{"formula": "a-HfO2 with a surface OH coverage of 6.7 per nm²", "case": "reaction O-H* + HfCl4 → O-HfCl3* + HCl at a full inhibitor layer of FC6H4NH2 (bound by FC6H4NH2 + OH* → C6H5NF* + H2O; 3.3 per nm²), less one molecule per cell,, 1.19 nm² cell", "xc": "optB88-vdW//r2SCAN+rVV10", "remark": "not checked against measurements; one patch of a glass that a learned potential made", "apparent barrier (transition state vs. separated reactants) [eV]": -1.00, "activation barrier from the adsorbed state [eV]": 1.57, "ΔETS, inhibited minus uninhibited surface, each at its best site [eV]": 0.49, "reaction energy with the products still adsorbed, referenced to the separated reactants [eV]": -1.37, "energy of the separated products relative to the separated reactants [eV]": -1.26}